Simulation summary

crystal; symmetry; measured; functional; remark; energy of formation [eV per atom]
CuSr2Ge2; C2/m; -; DFT (r2SCAN); -; -0.6
MgPdAuZn; F-43m; -; hybrid DFT (HSE06); doubtful: it includes the strain energy of another functional's geometry; -0.6
Ta2CSeTe; P3m1; -; HSE06+D3(BJ); doubtful: it includes the strain energy of another functional's geometry; -0.8
Ag2SiAs2; I-42d; -; DFT-LDA; doubtful: it includes the strain energy of another functional's geometry; 0.1
α-PbO2; Pbcn; formation enthalpy = -265.8 kJ/mol, or -0.9183 eV/atom (α, 298 K); SCAN; doubtful: it includes the strain energy of another functional's geometry; -1.0
Al5Ir3Co2; C2/m; -; MACE-MPA-0 (machine-learned potential); -; -0.8
Pt2La2SiGe3; Amm2; -; DFT (PBEsol); -; -1.0
alpha-LaS2; P21/c; LaS2 (phase not stated): formation enthalpy = -156.7 kcal/mol (298 K); vdW-DF-cx; doubtful: it includes the strain energy of another functional's geometry; -2.2
Hg2Cu4Ge2Te3S5; Pm; -; WC; doubtful: it includes the strain energy of another functional's geometry; -0.2
Sn2S3; P21/m; Sn2S3 (Pnma): formation enthalpy = -63 kcal/mol (298 K); DFT-LDA; doubtful: it includes the strain energy of another functional's geometry; -0.5
Co3Ru2; C2/m; -; mBEEF; doubtful: it includes the strain energy of another functional's geometry; 0.1
Ta4SrO11; P6322; -; DFT-LDA; doubtful: it includes the strain energy of another functional's geometry; -3.4
Fe3S; I-4; -; hybrid DFT (HSE06); doubtful: it includes the strain energy of another functional's geometry; 0.1
CoIr2Mo; I4/mmm; -; mBEEF; doubtful: it includes the strain energy of another functional's geometry; -0.2
TlCNS; Pbcm; formation enthalpy = 6.8 kcal/mol, or 0.0737 eV/atom (single crystal, 298 K); DFT (PBEsol); -; 0.1
Ag3CsSe2; C2/m; -; hybrid DFT (HSE06); -; -0.5
Li2PbSnS2Se2; P2; -; DFT (PBEsol); -; -0.8
AgBr3; R-3m; -; SCAN+rVV10; doubtful: it includes the strain energy of another functional's geometry; -0.4
Pt4S3Se3Te2; Cm; -; PET-OMAD-S (machine-learned potential); doubtful: it includes the strain energy of another functional's geometry; -0.4
PbCdRbCs; Ama2; -; DFT-LDA; doubtful: it includes the strain energy of another functional's geometry; -0.2
InAl2N3; Imm2; -; TPSS; doubtful: it includes the strain energy of another functional's geometry; -0.9
Ru3V2Zr; P4/mmm; -; DFT (PBEsol); -; -0.3
Co2Sb2TeS; P21; -; OFR2; doubtful: it includes the strain energy of another functional's geometry; -0.3
BiSc3Te2; I4/mmm; -; r2SCAN+SOC; doubtful: it includes the strain energy of another functional's geometry; -1.1